{"formula": "Ti(CH3CH(CH3)O)3(CH3C(CH3)O) adsorbed on Si/Ti-terminated Ti5Si3(0001)", "xc": "rev-vdW-DF2", "remark": "the program warned about an electronic state", "internal Ti-C bond length of the adsorbate [angstrom]": 2.13}